Computed values

[PET-OMAD-S (machine-learned potential)] hexagonal WNbS2Se2 [P-6m2, #187], neutral interstitial W, 24-atom supercell, referenced to the pure elements (remark: doubtful: it includes the strain energy of another functional's geometry): ΔE_f = 1.30 eV
[PBE+SOC] bct Sn (001) [I4/mmm, #139], 10.5 Å thick film (remark: doubtful: it includes the strain energy of another functional's geometry): specific surface energy = 0.45 J m-2 [lab value: Sn (I41/amd): mean surface energy 0.685 J/m² (solid-vapour, at the melting point)]
[PBE+D4] BiBr3 [C2/m] (remark: doubtful: it includes the strain energy of another functional's geometry): formation energy from the elements = -0.99 eV/atom [lab value: BiBr3 (P21/c): formation enthalpy -0.7154 eV/atom (298 K)]
[PBE0@PBE] 10H-PbI2 [P3m1]: theoretical direct gap E_g,dir = 3.537 eV [lab value: PbI2 (P-3m1): band gap 2.32 eV (298 K, direct)]